Calculated properties

* SiN<sub>2</sub> [Pa-3, no. 205], nickel substituting for silicon, site fraction 1/16: HSE06 unit-cell edge length a 4.425 Å, ⟨d<sub>NN</sub>⟩ (dopant site, 6-fold coordination) 1.912 Å, relative change in mean atomic volume 0.249 %
* cubic In<sub>2</sub>Ge<sub>2</sub>O<sub>7</sub>: r2SCAN unit-cell edge length a 9.738 Å
* GeBi2Se4 [R-3m]: r2SCAN+rVV10 unit-cell edge length a 4.090 Å, lattice constant c 39.17 Å, mass density 7.079 g/cm^3, average nearest-neighbour interatomic distance 2.836 Å, average spacing between adjacent layers 13.06 Å
* CaTiF<sub>6</sub> [R-3m, no. 166]: HSE06 unit-cell edge length a 7.004 Å, lattice constant c 6.950 Å, mass density 3.407 g/cm^3, average nearest-neighbour interatomic distance 1.947 Å, mean interatomic distance between calcium and its 12 nearest neighbouring atoms 2.670 Å
* Ti<sub>2</sub>MoPd [P4/mmm, no. 123], chromium substituting for molybdenum, site fraction 1/8: r2SCAN unit-cell edge length a 3.154 Å, lattice constant c 6.232 Å, ⟨d<sub>NN</sub>⟩ (dopant site, 8-fold coordination) 2.646 Å, relative change in mean atomic volume -0.817 %
* corundum-type V<sub>2</sub>O<sub>3</sub> [R-3c, no. 167], phosphorus substituting for oxygen, site fraction 1/24: r2SCAN unit-cell edge length a 5.012 Å, lattice constant c 14.15 Å, ⟨d<sub>NN</sub>⟩ (dopant site, 4-fold coordination) 2.223 Å, relative change in mean atomic volume 2.528 %
* Hf<sub>4</sub>SnSe<sub>8</sub>Te<sub>2</sub> [P3m1, no. 156], antimony substituting for tellurium (site 1 of 2), site fraction 1/6: r2SCAN+D3(BJ) unit-cell edge length a 3.793 Å, lattice constant c 31.79 Å, ⟨d<sub>NN</sub>⟩ (dopant site, 3-fold coordination) 2.907 Å, relative change in mean atomic volume -0.483 %
* CaFeNiSi2 [I-4m2]: r2SCAN unit-cell edge length a 3.884 Å, lattice constant c 9.926 Å
* La<sub>2</sub>In<sub>3</sub>Al [Fmmm, no. 69]: r2SCAN unit-cell edge length a 7.947 Å, b-axis length 9.759 Å, lattice constant c 16.91 Å
* Cu<sub>2</sub>TlAlSe<sub>4</sub> [I-42m, no. 121], manganese substituting for copper, site fraction 1/8: r2SCAN unit-cell edge length a 5.849 Å, lattice constant c 11.25 Å, ⟨d<sub>NN</sub>⟩ (dopant site, 4-fold coordination) 2.532 Å, relative change in mean atomic volume 2.086 %
* GeSi<sub>7</sub> [P-4m2, no. 115]: r2SCAN unit-cell edge length a 3.870 Å, lattice constant c 10.92 Å
* Ti<sub>4</sub>Co<sub>7</sub>Ge<sub>6</sub> [Im-3m, no. 229], nickel substituting for titanium, dopant: Ni, 12.5%: r2SCAN unit-cell edge length a 7.566 Å, ⟨d<sub>NN</sub>⟩ (dopant site, 12-fold coordination) 2.646 Å, relative change in mean atomic volume -0.975 %